{"formula": "gas-phase reaction ZnEt2 + NH3 → ZnEt(NH2) + C2H6", "xc": "ωB97M-V//PBE0-D3(BJ)", "remark": "not checked against measurements", "reaction enthalpy change, ΔH_rxn (298 K) [kJ mol⁻¹]": -48.4, "ΔGr at 298 K and 1 bar [kJ mol⁻¹]": -51, "ΔGr at 500 K and 1 bar [kJ mol⁻¹]": -53, "ΔGr at 700 K and 1 bar [kJ mol⁻¹]": -55}
{"formula": "the gas-phase reaction AlH2(dmap) → AlH2(CH3NCH2CH(CH3)O) + CH3", "case": "dmap: 1-dimethylamino-2-propoxide", "xc": "r2SCAN+rVV10//PBE0-D3(BJ)", "remark": "not checked against measurements", "molar enthalpy of reaction at 298 K [kJ mol⁻¹]": 282.4}
{"formula": "the gas-phase abstraction SiH2I2 + SiH3 → SiH2I + SiH3I", "xc": "PW6B95-D3(BJ)//ωB97X-D3(BJ)", "enthalpy change from reactants to products at 298 K [kJ mol⁻¹]": -10.0}
{"formula": "gas-phase reaction Ru(EtCp)(dmpd) → Ru(cyclo[C(CH2)CHCHCHCH])(dmpd) + CH3", "case": "dmpd: 2,4-dimethylpentadienyl", "xc": "RPBE//PBE0-D3(BJ)", "remark": "not checked against measurements", "molar enthalpy of reaction at 298 K [kJ mol⁻¹]": 280.9}
{"formula": "gas-phase reaction AlMeCl2 + HF → AlFCl2 + CH4", "xc": "r2SCAN-D4//PBE0-D3(BJ)", "reaction enthalpy change, ΔH_rxn (298 K) [kJ mol⁻¹]": -166.4}
{"formula": "gas-phase reaction AlMe2(NiPr2) → AlHMe2 + iPrN=CMe2", "xc": "r2SCAN-D4//PBE0-D3(BJ)", "remark": "not checked against measurements", "reaction enthalpy change, ΔH_rxn (298 K) [kJ mol⁻¹]": 154.7}
{"formula": "gas-phase reaction MoOF2 → MoOF + F", "xc": "ωB97M-V//PBE0-D3(BJ)", "molar enthalpy of reaction at 298 K [kJ mol⁻¹]": 541.7}
{"formula": "protonolysis reaction MoF6 + (CH3)2NNH2 → Mo(CH3N(CH3)NH)F5 + HF in the gas phase", "xc": "ωB97M-V//ωB97X-D3(BJ)", "remark": "this method missed its lab check on transition metals' reaction enthalpies", "enthalpy change from reactants to products at 298 K [kJ mol⁻¹]": -55.9, "molar Gibbs energy change on reaction at 100 °C and a pressure of 1 bar [kJ mol⁻¹]": -46.8, "molar Gibbs energy change on reaction at 200 °C and a pressure of 1 bar [kJ mol⁻¹]": -44.3, "molar Gibbs energy change on reaction at 300 °C and a pressure of 1 bar [kJ mol⁻¹]": -42.0, "molar Gibbs energy change on reaction at 400 °C and a pressure of 1 bar [kJ mol⁻¹]": -39.9}
{"formula": "gas-phase reaction BH2N(C(CH3)(NCH(CH3)2))(CH(CH3)2) → BH2N(C(CH3)(NCHCH3))(CH(CH3)2) + CH3", "xc": "optB88-vdW//PBE0-D3(BJ)", "remark": "not checked against measurements", "molar enthalpy of reaction at 298 K [kJ mol⁻¹]": 295.2}
{"formula": "the gas-phase protolysis SiH3N(CH3)2 + CH3OH → SiH3OCH3 + HN(CH3)2", "xc": "r2SCAN-D4//ωB97X-D3(BJ)", "enthalpy change from reactants to products at 298 K [kJ mol⁻¹]": -42.5}
{"formula": "gas-phase reaction CH2NH → HCN + H2", "xc": "r2SCAN+rVV10//PBE0-D3(BJ)", "remark": "not checked against measurements", "molar enthalpy of reaction at 298 K [kJ mol⁻¹]": 59.1}
{"formula": "the gas-phase reaction SiBr(CH3)3 → SiBr(CH3)2 + CH3", "xc": "optB88-vdW//PBE0-D3(BJ)", "remark": "not checked against measurements", "molar enthalpy of reaction at 298 K [kJ mol⁻¹]": 362.3}
{"formula": "gas-phase reaction TiCp(NMe2)3 + H2O → Ti(NMe2)3(OH) + CpH", "xc": "PBE0-D3(BJ)", "remark": "not checked against measurements", "reaction enthalpy change, ΔH_rxn (298 K) [kJ mol⁻¹]": 3.1, "entropy change of the reaction at 298 K and 1 bar [J/(mol K)]": 60}
{"formula": "gas-phase reaction Rh(OAc)3 + H2 → RhH(OAc)2 + AcOH", "xc": "ωB97M-V//PBE0-D3(BJ)", "remark": "not checked against measurements", "reaction enthalpy change, ΔH_rxn (298 K) [kJ mol⁻¹]": 15.0, "ΔGr at 298 K and 1 bar [kJ mol⁻¹]": -3, "ΔGr at 500 K and 1 bar [kJ mol⁻¹]": -15, "ΔGr at 700 K and 1 bar [kJ mol⁻¹]": -26}
{"formula": "gas-phase reaction LiCp + H2O → Li(OH) + CpH", "xc": "CCSD(T)//PBE0-D3(BJ)", "remark": "not checked against measurements", "reaction enthalpy change, ΔH_rxn (298 K) [kJ mol⁻¹]": 79.0}
{"formula": "gas-phase reaction Al(Me-amd)(C2H5)2 → Al(C2H5)2 + Me-amd", "case": "Me-amd: N,N'-dimethylacetamidinate", "xc": "r2SCAN-D4//PBE0-D3(BJ)", "remark": "not checked against measurements", "molar enthalpy of reaction at 298 K [kJ mol⁻¹]": 476.5}